DFT results

formula	symmetry	system	method	remark	directional harmonic mean hole mass ⟨1/mh*⟩⁻¹ [m_e]
Li3NbS2Se2	Cmm2, orthorhombic	+1.6% biaxial strain in (100), no Poisson relaxation	DFT-PBEsol	doubtful	1.827